Computed values

compound, space group, method, remark, hole effective mass (harmonic mean over directions) [m_0]
BaTeWO6, #143, MS0, doubtful, 4.058